* SnSi5C4Ge2 (P3m1): GFN1-xTB (tight binding) near-Fermi-level density of states (DOS, window half-width ≈ 0.4 eV) 0.151 states/eV per atom
* Zr2CN (R-3m), S substituting for N, 1 in 7: LDA near-Fermi-level density of states (DOS, window half-width ≈ 0.4 eV) 0.263 states/eV per atom